crystal	space group	case	functional	remark	result	measured
PbSnO$_{2}$ (lead tin oxide)	P4mm, tetragonal	under uniaxial strain of +1% in the [110] direction	DFT (LDA)	-	mean electron mass 0.24 electron masses	-
PbTiS3	R3m	+2% uniaxial strain along [11-20]	rev-vdW-DF2	-	volume 22.3 Å³ per atom	-
PbSi$_{5}$N$_{8}$	F$\bar{4}$3m, cubic	-	DFT-PBEsol	-	density 5.840 g/cm³; mean distance to the nearest neighbour 1.866 Å; lattice constant a 8.056 Å; mean distance from the Pb site to its 4 nearest neighbours 2.023 Å	-
W$_{3}$MoO$_{12}$ (tungsten molybdenum oxide)	P4mm, tetragonal	biaxial ε$_{∥}$ = -1%, (001) plane	DFT-PBEsol	-	mean in-plane stress, positive in tension -4.445 GPa	-
Zr$_{4}$Hf$_{3}$N$_{7}$ (zirconium hafnium nitride)	C2/m, monoclinic	-	MACE-MPA-0 (machine-learned potential)	-	volume 12.0 Å³ per atom	-
HfSnO$_{4}$ (hafnium tin oxide)	Imma, orthorhombic	-	HSE06@PBE	-	calculated band gap 3.97 eV	-
Mg$_{2}$CdZnTe$_{4}$ (magnesium cadmium zinc telluride)	Pm, monoclinic	-	HSE06@PBE	-	calculated smallest direct gap 2.096 eV	-
alpha-quartz SiO$_{2}$	P3$_{2}$21, trigonal	biaxial ε$_{∥}$ = +1%, (0001) plane	DFT-PBE	-	calculated band gap 6.05 eV	unstrained SiO2 (quartz, P3121): band gap 9.0 eV (approximate)
GaSc$_{2}$N$_{3}$ (gallium scandium nitride)	P3m1, trigonal	-	DFT-PBE	doubtful	hole mass (harmonic mean over directions) 2.734 m_e	-
CaMg$_{2}$Sb$_{2}$ (calcium magnesium antimonide)	P$\bar{3}$m1, trigonal	under uniaxial strain of +1% in the [11$\bar{2}$0] direction	DFT-PBE	-	static permittivity 17.7	-
Gd$_{2}$O$_{3}$ (gadolinium oxide)	P6/mmm, hexagonal	-	DFT (r2SCAN)	-	net moment 2.80 μB per atom	-
ordered In0.25Ga0.25Al0.5Sb	Cm, No. 8	-	PET-MAD-S 1.6 (machine-learned potential)	-	energy of formation -0.24 eV per atom	-
In$_{3}$AlO$_{6}$ (indium aluminum oxide)	R3, rhombohedral	-	MACE-MPA-0+D3(BJ) (machine-learned potential)	without LO-TO splitting	top optical phonon 626 cm⁻¹	-
fluorite TiO$_{2}$	-	-	SCAN	-	mean electron mass 0.81 electron masses	TiO2 (anatase, I41/amd): electron mass 1 m_e (smallest effective mass, slightly oxygen-deficient)
Ni2TlS2	I4/mmm	-	rev-vdW-DF2	-	energy of formation -0.42 eV per atom	-
Zn2Si2C3	R3m	-	revTPSS	-	density of states within about 0.2 eV of the Fermi level 0.158 states/eV per atom	-
ZrCl2	-	sheet	DFT (LDA)	-	energy of formation -1.95 eV per atom	-
fcc Pt	-	-	DFT (r2SCAN)	-	bulk modulus 274 GPa	bulk modulus 278.3 GPa (300 K)
MgZnP$_{2}$C$_{2}$	Pmm2, orthorhombic	-	DFT (LDA)	-	energy of formation 0.27 eV per atom	-
BaCaMoWO8	I-4	-	DFT-PBE	-	mean electron mass 2.32 electron masses	-
ScYBiAlO$_{6}$	R3, rhombohedral	-	SevenNet-l3i5 (machine-learned potential)	-	energy of formation -2.69 eV per atom	-
K$_{2}$Ge$_{2}$PSb	P3m1, trigonal	-	DFT-PBE	-	bulk modulus 29 GPa	-
LaIr5	P6/mmm	-	MACE-MPA-0 (machine-learned potential)	without LO-TO splitting	top optical phonon 171 cm⁻¹	-
YTaO$_{4}$ (yttrium tantalum oxide)	P4/nbm, tetragonal	-	DFT-PBEsol	-	lowest optical phonon at the zone centre (negative if imaginary) 39.95 cm⁻¹	-